Calculated properties

delta′-NbN [P6₃/mmc, #194], -1% strain applied along the [0001] axis / PET-OMAD-S (machine-learned potential) (remark: without LO-TO splitting) / highest phonon wavenumber at q = 0 (without LO–TO splitting): 664 cm^-1
InAgPdRe [F-43m, #216] / GGA-PBEsol (remark: without LO-TO splitting) / highest phonon wavenumber at q = 0 (without LO–TO splitting): 164 cm^-1